crystal  space group  system  functional  remark  result
LiMn3  Fm-3m  double counting: fixed, bands: pbesol, kelvin: 600  PBEsol+DMFT at 600 K with a fixed double counting  -  magnetic-ion PDOS normalized to the total DOS at the poorer DMFT gap edge (0 when the gap is absent or determined by a wide band) 0.00 %; DMFT average long-lived local moment per Mn atom 3.53 Bohr magnetons
orthorhombic LiMnP  Pbam, #55  -  DFT-r2SCAN  -  spin-spiral stabilization energy relative to the most stable collinear configuration 6.8 meV per magnetic atom; angle away from parallel or antiparallel alignment for the spiral's nearest rotating spins 65 °
La3ScGe3  Cc  -  DFT-r2SCAN  the magnetic order is undecided  maximum local magnetic moment 0.13 Bohr magnetons; saturation magnetic polarisation Js 0.02 T; abs((N_↑ − N_↓)/(N_↑ + N_↓)) at EF 28 %
triclinic TaRh₃Ge₃  P1, #1  -  DFT-r2SCAN  -  E_compound − E_competing phases 73 meV per atom
monoclinic Fe₇Al(100) slab  C2/m, #12  -  DFT-r2SCAN  -  surface formation energy 2.62 J/m2
Cs2LiNbSe4  C2  -  HSEsol  -  atomic volume 34.4 A^3/atom
tetragonal RbAgFeF₆  I4̄m2, #119  -  r2SCAN+U  -  rigidity modulus 27 GPa; Young's modulus 70 GPa
monoclinic LaHfSbO₆  P2₁/m, #11  -  r2SCAN+rVV10  -  formation energy per atom -3.03 eV/atom
Nb2VS9  P21/m  -  r2SCAN+D4  -  calculated smallest direct gap 0.48 eV; calculated Eg (with SOC) 0.30 eV
LiMgNiFeO4  I-4m2  -  r2SCAN+U  -  formation energy per atom -2.04 eV/atom
tetragonal SrSeS₂  P4̄2₁m, #113  -  r2SCAN+rVV10  -  calculated Eg 1.60 eV
orthorhombic Be₃WN₄  Pmc2₁, #26  -  DFT-r2SCAN  -  magnetic moment per atom 0.00 μB per atom
orthorhombic Ni₂Pd₆B  Pmmm, #47  -  DFT-r2SCAN  -  rigidity modulus 51 GPa; Young's modulus 140 GPa
Ca2Al5F19  P-1  -  DFT-HSE06  -  calculated Eg 9.67 eV
monoclinic Y₂AgIn₂  Cm, #8  -  DFT-r2SCAN  -  maximum local magnetic moment 0.10 Bohr magnetons; saturation magnetic polarisation Js 0.03 T; abs((N_↑ − N_↓)/(N_↑ + N_↓)) at EF 23 %; energy of the lowest non-ferromagnetic order relative to the ferromagnetic state 5 meV per magnetic atom
orthorhombic Be₃B₂C  Pnma, #62  -  DFT-r2SCAN  -  ρ 2.49 g/cm³; E_compound − E_competing phases 139 meV per atom; cohesion energy 5.29 eV/atom